DFT results

[LDA] Al4Ge2RhY in R-3m: density of states within about 0.4 eV of the Fermi energy = 0.273 states/eV per atom